Task: estimate the r2SCAN result for the (01-14) face of trigonal La6GaTe5 (P-3m1, No. 164) (remark: on (01−14), next to Ga and La).
Answer: H2 dissociated-state energy with the fragments next to each other (r2SCAN meta-GGA) -1.32 eV

Q: What does HSE06 give for monoclinic Na2Ge2O5 (P21/c, No. 14)?
A: The calculated energy gap is 4.93 eV.

Task: estimate the HSE06 result for monoclinic LuGaZrSn4O13 (C2/m, No. 12).
Answer: cell volume per atom 12.8 Å³ per atom

Q: What does r2SCAN+rVV10 give for triclinic Mg25Sn2As14 (P1, No. 1)?
A: The calculated density is 3.22 g/cm^3, the decomposition energy ΔEd (compound minus competing phases) is 27 meV per atom and the cohesive energy of the solid is 3.00 eV/atom.

Task: estimate the r2SCAN+rVV10 result for monoclinic Sr24AgSi7O8 (Pm, No. 6).
Answer: modulus of elasticity in shear 36 GPa and E 87 GPa

Task: estimate the r2SCAN result for the (310) surface of YHf2WRe5 (Cmcm).
Answer: E_surf 2.75 J/m^2

Task: estimate the r2SCAN result for Ni2Ir5Pt2 (P-3m1).
Answer: compression modulus 292 GPa

Task: estimate the r2SCAN+rVV10 result for rhombohedral PbP3 (R-3m, No. 166).
Answer: cell volume per atom 23.1 Å³ per atom

Q: What does r2SCAN+rVV10 give for hexagonal KTaW6S14 (P-6, No. 174)?
A: The net magnetization is 0.00 Bohr magnetons per atom.

Task: estimate the r2SCAN+rVV10 result for orthorhombic KLa3Ga4 (Pmmn, No. 59).
Answer: cell volume per atom 31.2 Å³ per atom

Task: estimate the r2SCAN result for monoclinic Ag14RhI3F12 (C2/m, No. 12) (remark: the magnetic order is undecided).
Answer: largest atom-resolved magnetic moment 1.51 Bohr magnetons, Js 0.05 T and energy gain of the FM state over the most stable alternative spin configuration -7 meV per magnetic atom

Task: estimate the r2SCAN result for orthorhombic Zr3TeO8 (Pca21, No. 29).
Answer: calculated minimum direct band gap 3.01 eV